When tetragonal CuF4K [I4/mcm] is calculated with HSE06, the calculated smallest direct band-gap energy Eg,dir is 4.17 eV.
When LiCu2NbSe4 [I-4] is calculated with HSE06, the calculated smallest direct band-gap energy Eg,dir is 1.77 eV.
When Mn2SiO4 [I-42d] is calculated with r²SCAN, the calculated smallest direct band-gap energy Eg,dir is 2.62 eV.
When orthorhombic BiCaRb [Pnma] is calculated with HSE06, the calculated smallest direct band-gap energy Eg,dir is 1.32 eV.
We ran HSE06 on orthorhombic Cu2O3Sr [Cmmm] and found that its calculated smallest direct band-gap energy Eg,dir is 3.50 eV and its density is 5.46 g/cc.
We ran HSE06 on trigonal Fe2MgS6Sn [P-3m1] and found that its calculated smallest direct band-gap energy Eg,dir is 1.36 eV.
When double perovskite LiO6ReSr2 [I4/m] is calculated with HSE06, the calculated smallest direct band-gap energy Eg,dir is 3.30 eV.
We ran HSE06 on cubic CdF6K2Zn [Fm-3m] and found that its calculated smallest direct band-gap energy Eg,dir is 5.60 eV.